Computed values

Within PBE+D3(BJ), AlB3N3P [Pmm2] (at 4.5 GPa) is found to have a cell length a of 2.781 Å, a unit-cell edge length b of 5.990 Å, a lattice constant c of 4.991 Å, a mass density of 2.644 g/cc, a mean nearest-neighbor separation of 1.543 Å and a minimum first-shell coordination distance d_min of N of 1.431 Å.
Within rev-vdW-DF2, ordered Sn0.5Ge0.5O [Cmc2_1, no. 36] is found to have a cell length a of 4.700 Å, a unit-cell edge length b of 4.900 Å, a lattice constant c of 11.48 Å, a mass density of 5.612 g/cc, a mean nearest-neighbor separation of 1.985 Å and a minimum first-shell coordination distance d_min of Sn of 2.150 Å.
the indium iron oxide InFe3O6 [R3, no. 146] was studied in PBEsol, where its cell length a equals 5.119 Å, its lattice constant c equals 13.80 Å, its mass density equals 6.017 g/cc and its mean nearest-neighbor separation equals 1.938 Å.
the scandium gallium nitride Sc6GaN7 [Immm, no. 71] (-1% biaxial strain in the (100) plane) was studied in PBEsol, where its cell length a equals 3.158 Å, its unit-cell edge length b equals 4.422 Å, its lattice constant c equals 21.67 Å, its mass density equals 4.803 g/cc, its mean nearest-neighbor separation equals 2.196 Å and its minimum first-shell coordination distance d_min of N equals 2.170 Å.
zinc-blende gallium bismuthide was studied in PBEsol, where its cell length a equals 6.333 Å, its mass density equals 7.289 g/cc and its mean nearest-neighbor separation equals 2.742 Å.
the lead tin titanium oxide Pb2SnTiO6 [P4/mmm, no. 123] was studied in PBE, where its cell length a equals 5.707 Å, its lattice constant c equals 4.058 Å, its mass density equals 8.506 g/cc and its mean nearest-neighbor separation equals 2.164 Å.
Within PBE, the barium copper chromium fluoride Ba2CuCrF8 [Fmmm, no. 69] (-1.5% biaxial strain in the (100) plane) is found to have a cell length a of 8.506 Å, a unit-cell edge length b of 8.782 Å, a lattice constant c of 11.02 Å, a mass density of 4.375 g/cc, a mean nearest-neighbor separation of 2.066 Å and a minimum first-shell coordination distance d_min of F of 1.937 Å.
Within PBEsol, the Mn-Fe-Ni compound MnFeNi [Imm2, no. 44] (-2.4% biaxial strain in the (001) plane) (remark: doubtful) is found to have a cell length a of 2.353 Å, a unit-cell edge length b of 3.378 Å, a lattice constant c of 7.405 Å, a mass density of 9.560 g/cc, a mean nearest-neighbor separation of 2.353 Å and a minimum first-shell coordination distance d_min of Mn of 2.353 Å.
Within PBEsol, ordered YIn0.5Ga0.5O3 [P-6m2, no. 187] (at 2 GPa) is found to have a cell length a of 3.575 Å, a lattice constant c of 11.75 Å, a mass density of 5.852 g/cc, a mean nearest-neighbor separation of 2.050 Å, a minimum first-shell coordination distance d_min of In of 2.064 Å and a longest In bond length in the first coordination shell of 2.112 Å.
Within PBEsol, CsCdI2Br [Pmmm, no. 47] is found to have a cell length a of 4.335 Å, a unit-cell edge length b of 5.461 Å, a lattice constant c of 7.957 Å, a mass density of 5.104 g/cc, a mean nearest-neighbor separation of 3.083 Å and a minimum first-shell coordination distance d_min of Cs of 3.978 Å.
the dysprosium iron arsenide DyFeAs3 [C2/m, no. 12] was studied in PBE, where its cell length a equals 11.07 Å, its unit-cell edge length b equals 4.230 Å, its lattice constant c equals 8.438 Å and its interaxial angle β in the conventional cell equals 108.0 °.
Within PBEsol, rutile tungsten dioxide [P4_2/mnm, no. 136] (-3% biaxial strain in the (110) plane) is found to have a cell length a of 4.900 Å, a lattice constant c of 2.590 Å, a mass density of 11.53 g/cc, a mean nearest-neighbor separation of 1.933 Å, a minimum first-shell coordination distance d_min of O of 1.899 Å and a longest O bond length in the first coordination shell of 2.030 Å. Measurements on unstrained WO2 (δ, P21/c) find a density of 10.82 g/cm³ (theoretical (X-ray) density).